Computed values

formula  theory  remark  nearest-neighbour Nb–C distance in charge state 0 [Å]  net atomic charge of Nb from Bader analysis, charge state 0 [e]  nearest-neighbour C–W distance in charge state 0 [Å]  net atomic charge of C from Bader analysis, charge state 0 [e]  net spin magnetic moment (q = -1) [μB]  nearest-neighbour Nb–C distance in charge state -1 [Å]
Nb on W's site beside C on Se's site in free-standing monolayer 2H-WSe$_{2}$  HSE06  such sites, shapes and spins missed their lab check  2.15  1.58  1.98  -1.09  0.0  2.07